DFT results

Formula	Space group	System	Functional	Remark	Result
NiSi$_{2}$(1 1 2) slab	-	fluorite structure, unreconstructed, terrace ending in a whole Si-Ni-Si layer, vicinal to (111), second lowest-energy edge termination in PBEsol at midway chemical potentials, whose least coordinated atom is Si with 5 neighbours, with 1 more Si atom per period than the crystal and its terraces would have	LDA on rescaled PBEsol geometries	not checked against measurements	work function 4.83 eV
a-In–Ga–Zn–O with cation ratio In:Ga:Zn = 1:2:1	-	Zn atom (neighbours O at 1.87, 1.93 and 1.93 Å; nearest metal Ga at 3.13 Å; 2.02 Å from the defect) at an O vacancy holding two H (charge +1; as H2; the missing O was bonded to 1 In, 1 Ga and 1 Zn; nearest metals Ga at 2.0 Å, Zn at 2.0 Å, In at 2.9 Å, Ga at 3.1 Å and Ga at 3.2 Å)	LAK on r2SCAN geometries	not checked against measurements; a learned potential made the glass; the isotropic part lacks core polarization; this form is never the stable one in HSE06	contact hyperfine coupling to the Zn-67 nucleus 69.6 MHz; principal ⁶⁷Zn hyperfine coupling constant of smallest magnitude 61.9 MHz; ⁶⁷Zn hyperfine tensor eigenvalue of second-largest magnitude 64.5 MHz; largest-magnitude ⁶⁷Zn A-tensor principal component 82.4 MHz
CHCCH* on Ir(111)	-	-	r2SCAN+rVV10//rev-vdW-DF2	the same calculation in rev-vdW-DF2 missed its lab check	E$_{form}$ using CH$_{4}$ gas and H$_{2}$ gas as references 3.23 eV
a-HfO$_{2}$ with OH coverage of 6.7 nm⁻²	-	O atom (bonded to C, and to Hf of the surface; accepting an H bond from O) of intact adsorbed acetylacetone (enol), coverage 0.84 per nm²	PBEsol ΔSCF on r2SCAN+rVV10 geometries	its lab check passed, but had no case like this; one small patch, and a learned potential made the glass	O 1s core-electron binding energy (CEBE) from the adsorbate-free substrate's vacuum level on a scale anchored to one measured line 536.92 eV; O 1s relative binding energy (substrate line set to zero) 2.41 eV
gaseous ReOBr⁺	-	quartet, cation of: bromooxorhenium	B2GP-PLYP-D3(BJ)//ωB97X-D3(BJ)	the doublet is spin-contaminated, so the true gap may differ much	ΔE$_{elec}$ (doublet − quartet) 0.23 eV
a-Si$_{3}$N$_{4}$ with 4.3 NH$_{2}$/nm² and 4.3 NH/nm²	-	reaction Mo(CO)6 → Mo(CO)5* + CO at a full inhibitor layer of 1,2,4-triazole (bound by triazole + NH2* → C2H2N3* + NH3; 3.4 per nm²), 1.16 nm² cell, gas at 10 Pa	transition-state theory on r2SCAN+rVV10	not checked against measurements; its edge-sharing tetrahedra may be unusually reactive; one patch of a glass that a learned potential made; the slab has a lower form; with estimated vibrations	log10(A / s⁻¹) for the reaction from the adsorbed state at 250 °C 12.2; log10[k(250 °C)/s⁻¹] for the adsorbed precursor state reacting -4.3
monoclinic ordered In$_{0.125}$Al$_{0.875}$N	No. 8	Al-site Y (Y$_{\mathrm{Al}}$), an ordered alloy, on the 2a site with 4 N neighbours at a mean 1.91 Å, with chemical potentials relative to the elements of -3.73 eV for Y and -3.06 eV for Al	r2SCAN with HSE06 band edges	not converged with the cell's size; not checked against measurements	defect formation energy at the valence band maximum (q = +1) 1.28 eV; defect formation energy at the valence band maximum (q = 0) 1.56 eV; defect formation energy at the valence band maximum (q = -1) 6.86 eV
TiO$_{2}$:Y,Ta (rutile, 1 Y_Ti + 1 Ta_Ti in 8 f.u.)	-	lowest arrangement found, stress-free, space group Cm, the ideal rutile cell's axes a ≤ b	GGA-PBEsol	not checked against measurements; the cell is polar, so this may be a frozen ferroelectric's response; undoped rutile TiO2 comes out much too soft; includes local shifts around the defects	ionic polarization calculated from formal charges 5.6 μC/cm2
the reaction Ti(CH2)Cl3* → TiCl3* + CH2* on Al-terminated γ-TiAl(110)	-	-	RPBE//rev-vdW-DF2	the saddle has no imaginary mode on a rigid slab	E$_{a}$ from the adsorbed reactant 0.16 eV
amorphous In-Zn oxide (In:Zn = 1:3)	-	Zn atom (bonded to 4 O; 3.25 Å from the defect) at an O vacancy (charge 0; the missing O was bonded to 1 In and 3 Zn; nearest metals Zn at 1.6 Å, Zn at 1.8 Å, In at 1.9 Å, Zn at 3.1 Å and Zn at 3.2 Å)	r²SCAN	not checked against measurements; a learned potential made the glass; it may ionize in a larger cell; with the core hole its sign may differ	initial-state chemical shift of the Zn 1s binding energy from its mean in the defect-free film 0.07 eV; initial-state Zn 1s core-level binding energy shift relative to the same atom in the defect-free structure -0.05 eV
BaGa2H2	P-3m1	r2SCAN structure	r²SCAN	its Fermi surface is small, so slight doping could change this greatly	average carrier speed at the Fermi level 5.25 ×10⁵ m/s
the reaction MoO(OH)Cl* → Mo(OH)Cl* + O* on Mo/N-terminated β-Mo2N(001)	-	-	rev-vdW-DF2	-	Mo-O bond length in the transition state (breaking bond) 3.50 Å; imaginary frequency of the transition state (magnitude, rigid slab) 103 1/cm; Bader charge on the adsorbate in the transition state (net) -1.39 e; ZPE correction to the forward barrier -0.02 eV
gaseous SiF3(hfac)	-	name: trifluoro(hexafluoroacetylacetonato)silane	binary-encounter-Bethe (BEB) theory on Hartree-Fock orbitals with an ωB97M-V threshold	not checked against measurements	total electron-impact ionization cross section at 12 eV 0.0786 Å²; total electron-impact ionization cross section at 15 eV 0.399 Å²; total electron-impact ionization cross section at 20 eV 1.55 Å²; total electron-impact ionization cross section at 30 eV 6.90 Å²; total electron-impact ionization cross section at 50 eV 13.8 Å²; total electron-impact ionization cross section at 70 eV 17.0 Å²
Si$_{0.5}$Ge$_{0.5}$(100)-(2×1):H (1 H per dimer atom)	-	AsH3 adsorbed, 1.22 nm² cell, gas at 10 Pa	transition-state theory on optB88-vdW//r2SCAN+rVV10	not checked against measurements; one random arrangement of the alloy	log10(equilibrium coverage) of the molecularly adsorbed species at 250 °C, as a fraction of sites and with reactions neglected -8.4
amorphous InGaZnO4 (cooled at 3 K/ps)	-	Zn atom (neighbours O at 2.02, 2.06, 2.07 and 2.12 Å; H at 1.72 Å; nearest metal Zn at 2.82 Å; 1.72 Å from the defect) at an O vacancy holding one H (charge +1; as H on metal; the missing O was bonded to 2 Ga and 1 Zn; nearest metals Ga at 1.8 Å, Ga at 2.0 Å, Zn at 2.7 Å, Zn at 2.9 Å and Zn at 3.2 Å)	HSE06 ΔSCF on r2SCAN geometries	not checked against measurements; a learned potential made the glass; without the cell's charged background, about 0.2 eV higher per unit of positive charge	Zn 2p XPS binding energy shift vs. the mean over Zn atoms in the defect-free film -0.12 eV
tetragonal PbTiO$_{3}$	No. 99	Pb-site Mg (Mg$_{\mathrm{Pb}}$)	DD-RSH-CAM	-	only stable charge state q 0.00 e
a-In–Ga–Zn–O with cation ratio In:Ga:Zn = 2:1:1	-	O atom (bonded to 1 In, 1 Ga and 1 Zn; 3.97 Å from the defect) at an O vacancy holding one H (charge +1; as H on metal; the missing O was bonded to 1 Ga and 2 Zn; nearest metals Ga at 1.9 Å, Zn at 2.0 Å, Zn at 2.8 Å, Zn at 3.0 Å and Zn at 3.3 Å)	r²SCAN	such values missed their lab check; a learned potential made the glass	¹⁷O quadrupolar coupling constant C_Q 5.08 MHz; EFG asymmetry parameter η 0.05
diamond cubic Si	-	F at an interstitial site (F$_{\mathrm{i}}$), charge -1, atom: Si with 4 Si at 2.35 to 2.37 Å and 1 F at 2.75 Å, 2.8 Å from the defect	HSE06 ΔSCF on r2SCAN geometries	such values missed their lab check; one k-point can split like atoms by about 0.3 eV; the frozen core may make Si's shifts 10 to 20% too large	Si 2p XPS chemical shift relative to the defect-free host -0.45 eV
NCC⁻ formation from gaseous HC$_{3}$N by electron-induced dipolar dissociation with loss of CH⁺	-	parent molecule: cyanoacetylene	PBE0-D3(BJ)//ωB97X-D3(BJ)	not checked against measurements	thermochemical threshold at 0 K 17.34 eV
gas-phase reaction Nb(N(CH3)2)5 → NbH(N(CH3)2)4 + CH3NCH2	-	-	ωB97M(2)//PBE0-D3(BJ)	not checked against measurements	ΔH$_{rxn}$ at 298 K 161.0 kJ mol⁻¹
amorphous SiO$_{2}$ with 4.1×10¹⁴ OH/cm²	-	reaction O-H* + HfCp2Me2 → O-Hf(C5H5)2Me* + CH4 (HfCp2Me2 = bis(cyclopentadienyl)dimethylhafnium) at a full inhibitor layer of acetic acid (bound by AcOH + OH* → C2H3O2* + H2O; 3.4 per nm²), 1.45 nm² cell, gas at 10 Pa	transition-state theory on ωB97M-V//r2SCAN+rVV10	not checked against measurements; one patch of a glass that a learned potential made; the slab has a lower form; with estimated vibrations	log10[k(250 °C)/s⁻¹] for the adsorbed precursor state reacting -4.1
cyclo[C(CH$_{2}$CH$_{3}$)CH$_{2}$CH$_{2}$CH$_{2}$CHCH]* + * → cyclo[C(CH$_{2}$CH$_{3}$)CH$_{2}$CH$_{2}$CHCHCH]* + H* over Mo(110)	-	-	rev-vdW-DF2	-	C-H bond length in the transition state (breaking bond) 1.49 Å; imaginary frequency of the transition state (magnitude, rigid slab) 898 1/cm; Bader charge on the adsorbate in the transition state (net) -0.91 e; ZPE correction to the forward barrier -0.13 eV
isolated neutral Be–Y diatomic system	-	lowest electronic state found, head-on collision, by centre-of-mass energy	scalar-relativistic CCSD(T)	not checked against measurements; less sure, as one determinant describes the pair poorly	apsis of the collision at 3 eV 1.779 Å; apsis of the collision at 10 eV 1.358 Å
an adatom of F on free-standing monolayer arsenene (buckled honeycomb)	-	-	r2SCAN+rVV10	depends on the cell's size; such values missed their lab check	(+/0) donor level above the valence band 0.45 eV; (+/0) donor level below the conduction band 1.47 eV; (+1/0) charge transition level relative to the vacuum level -5.22 eV